Calculated properties

[r²SCAN] distrontium silicate (Pnma, no. 62): modulus of elasticity in shear = 39 GPa, Young's modulus (Y) = 102 GPa
[r²SCAN] beryllium silicon nitride (Pca2_1, no. 29): bulk modulus B_0 = 228 GPa
[r²SCAN] Mg2TeS (Pnma): modulus of elasticity in shear = 16 GPa, Young's modulus (Y) = 43 GPa
[r²SCAN] tricopper germanide (Cmcm, no. 63): enthalpy of formation = 0.02 eV atom⁻¹
[r2SCAN+rVV10] LiPtZn2 (Fm-3m): density ρ = 10.18 g/cm^3, E_compound − E_competing phases = -49 meV atom⁻¹, cohesive energy (E_coh) = 3.35 eV atom⁻¹, density of states at the Fermi energy = 0.28 per eV per atom
[r2SCAN+rVV10] CaZn4S5 (P213): total magnetic moment per atom = 0.00 μB/atom
[r²SCAN] Au3Pt10Zn3 (P4/mmm, no. 123): average volume per atom = 15.3 Å³ per atom
[r2SCAN+rVV10] BiHfNaTa4 (P4/nmm, no. 129): enthalpy of formation = -0.06 eV atom⁻¹
[HSE] CsBiO2 (C2/c): calculated band gap = 3.35 eV
[r2SCAN+rVV10] N20Rb4Ta5W10 (Amm2, no. 38): total magnetic moment per atom = 0.00 μB/atom
[r²SCAN] NaOs3Si3Y (P4/nmm, no. 129): Wulff-averaged surface energy = 0.60 J/m2, surface area fraction of the dominant form on the equilibrium crystal shape = 80 %, flatness of the Wulff polyhedron = 7.8, elongation of the Wulff shape = 1, sphericity (Wulff construction) = 0.50, formation energy of a 5 nm nanoparticle = -0.401 eV atom⁻¹
[r²SCAN] RuTcV4 (Cmmm, no. 65): calculated band gap = 0.00 eV
[r²SCAN] NaO3Re (P2_1/m, no. 11): bulk modulus B_0 = 114 GPa
[r²SCAN] Sr3Ca3CuNi4O15 (R3): average volume per atom = 11.8 Å³ per atom
[B3LYP] BGeLi3O5 (P2_1/c, no. 14): total magnetic moment per atom = 0.00 μB/atom
[r2SCAN+U] Ba2Sr3V3O13 (P-1): total magnetic moment per atom = 0.00 μB/atom